First-principles data

Within r2SCAN, the (10-12) surface of BaCuSi (space group P63/mmc) is found to have a work function of 2.9 eV.
The (010) surface of Zn19Hf20N40 (space group Cm) was studied in r2SCAN, where its work function equals 4.6 eV.
The (12-30) surface of KMo3Se3 (space group P63/m) was studied in r²SCAN+rVV10, where its work function equals 3.7 eV.
The (2 1 0) surface of cubic NiGe (nickel monogermanide) (space group P2_13) (treated as non-magnetic) was studied in r2SCAN, where its work function equals 4.6 eV.
The (2 1 1) surface of tetragonal Co5Pt4Ge (space group P4/m) was studied in r2SCAN, where its work function equals 5.0 eV.
Within PBEsol, the (10-11) surface of rhombohedral Sc3WRe5 (space group R-3m) is found to have a work function of 3.5 eV.
The (0001) surface of ThZnSi2 (space group P-3m1) was studied in r2SCAN, where its work function equals 4.7 eV.
The (01-11) surface of Ir3Si2 (space group P-3m1) was studied in r2SCAN, where its work function equals 5.1 eV.
Within r2SCAN, the (001) surface of Mg3Pt17Ga4 (space group I4/mmm) is found to have a work function of 4.7 eV.
The (1 0 0) surface of tetragonal Zr2O3 (dizirconium trioxide) (space group P-4m2) was studied in r2SCAN, where its work function equals 3.1 eV.
The (1 1 4) surface of tetragonal ordered PdHg0.75Cd0.25 (space group I4/mmm) was studied in r2SCAN, where its work function equals 4.6 eV.
The (1 1 0) surface of orthorhombic Hf3Ge2As4 (space group Pnma) was studied in r²SCAN+rVV10, where its work function equals 4.3 eV.